Simulation summary

According to r²SCAN+U, LiFe2V3O8 [P4_332] has a density of 4.58 g/cm³ and an energy above competing phases of -6 meV/atom. At the r²SCAN+rVV10 level, Sn2TaSe2 [Fmm2] shows a density of 8.02 g/cm³, an energy above competing phases of 80 meV/atom, a cohesive energy of 4.58 eV/atom and a states at Fermi level of 0.41 per eV per atom.